DFT results

Calculations on Si2 on the (211) surface of iridium with rev-vdW-DF2 (remark: some starts fell apart, so it may be short-lived) yield a closest Si(ads)–Ir(surf) contact of 2.35 Å and a d(Si–Si) in the adsorbate of 2.43 Å.